Simulation summary

LaMn2C2 (Fddd, #70) / r2SCAN+SOC / MAE per unit volume 0.18 MJ/m³ / E_MAE 0.036 meV per magnetic atom